Formula & Symmetry & System & Theory & Conductivity effective mass at an electron concentration of 10²⁰ cm⁻³ and 900 K [mₑ] & Maximum n-type power factor at 900 K (τ = 10 fs) [μW/(cm K²)] & (S²σ)_max for electron doping along the highest-PF axis (CRTA, τ = 10 fs, T = 900 K) [μW/(cm K²)] & Hole conductivity effective mass m*$_{c}$ (p = 10²⁰ cm⁻³, T = 900 K) [mₑ] & Peak thermoelectric power factor (PF) for holes at 900 K with a constant relaxation time of 10 fs [μW/(cm K²)] & Best-axis power factor S²σ at optimal hole doping at 900 K for a relaxation time of 10 fs [μW/(cm K²)] \\
\hline
Ta$_{4}$Pt$_{5}$Ge$_{5}$ & I$\bar{4}$ & temperature: 900, doping: 20 & r²SCAN with spin-orbit coupling & 1.23 & 21.6 & 42.0 & 4.81 & 18.0 & 30.3 \\